Q: What does r2SCAN on HSE06 geometries give for Mo at an interstitial site (Mo_i) in gallium(III) nitride (charge +1, spin 1/2, about C3v symmetry, nucleus: Ga with 4 N at 1.82 to 2.20 Å and 1 Mo at 2.30 Å, 2.3 Å from the atom with the most spin, mean of 3 alike) (remark: the isotropic part lacks core polarization; in a test radical the isotropic part was over 25% off the all-electron value)?
A: The gallium-69 contact hyperfine constant is -84.9 MHz and the ⁶⁹Ga anisotropic hyperfine parameter b (A∥ = a + 2b) is 1.72 MHz.

Task: estimate the r2SCAN on HSE06 geometries result for a complex of S on the O site and S on the O site (S_O–S_O) in beta-gallium(III) oxide (charge +1, spin 1/2, on the O site with 3 Ga at a mean 1.91 Å and the O site with 3 Ga at a mean 1.91 Å, about Ci symmetry, nucleus: Ga with 3 O at 1.81 to 1.83 Å and 1 S at 2.22 Å, 2.22 Å from the atom with the most spin, mean of 2 alike) (remark: this charge is never the stable one; the isotropic part lacks core polarization; in a test radical the isotropic part was over 25% off the all-electron value).
Answer: gallium-69 contact hyperfine constant -31.2 MHz and ⁶⁹Ga anisotropic hyperfine parameter b (A∥ = a + 2b) -1.70 MHz

Q: What does DD-PBE0 on HSE06 geometries give for Ti on Ga's site in zinc-blende GaAs [F-43m] (charge -1, spin 1, about Td symmetry, nucleus: Ga with 4 As at 2.42 to 2.47 Å, 4.03 Å from the atom with the most spin, mean of 12 alike) (remark: the isotropic part lacks core polarization)?
A: The gallium-69 contact hyperfine constant is 68.1 MHz and the ⁶⁹Ga anisotropic hyperfine parameter b (A∥ = a + 2b) is 1.04 MHz.

Task: estimate the PBEsol on HSE06 geometries result for a complex of Si on the Ga site and O on the P site (Si_Ga–O_P) in gallium(III) phosphide (charge -1, spin 1/2, about C1 symmetry, nucleus: Ga with 4 P at 2.37 to 2.39 Å, 4.25 Å from the atom with the most spin) (remark: this charge is never the stable one; the isotropic part lacks core polarization).
Answer: gallium-69 contact hyperfine constant 164 MHz and ⁶⁹Ga anisotropic hyperfine parameter b (A∥ = a + 2b) 3.69 MHz